First-principles data

Calculations on a substitutional palladium dopant in cubic diamond (C) (charge -2, spin 1, about C3v symmetry, nucleus: C with 4 C at 1.49 to 1.57 Å, 2.56 Å from the atom with the most spin, mean of 6 alike) with r2SCAN on HSE06 geometries (remark: in a test radical the isotropic part was over 25% off the all-electron value) yield an isotropic ¹³C hyperfine coupling a of -6.59 MHz and an axial ¹³C hyperfine coupling b (A∥ = a + 2b) of -0.42 MHz.
Calculations on Mg on Si's site next to Si on C's site in 4H-SiC in P63mc (4H polytype, charge +1, spin 1/2, on the hexagonal site of Si and the quasi-cubic site of C, about Cs symmetry, nucleus: C with 4 Si at 1.88 to 1.90 Å, 3.24 Å from the atom with the most spin, mean of 2 alike) with DD-PBE0 on HSE06 geometries (remark: this charge is never the stable one) yield an isotropic ¹³C hyperfine coupling a of 20.7 MHz, an axial ¹³C hyperfine coupling b (A∥ = a + 2b) of 6.27 MHz and a net spin on the atom (in its Voronoi cell) of 0.060 electrons.